Calculated properties

PBE predicts that wurtzite SiGe (space group P63mc) (-2.4% biaxial strain in the (0001) plane, other dimensions held) has a me* of 0.26 m0.
r²SCAN gives Br2KLi (space group P4/mmm, #123) a me* of 0.41 m0.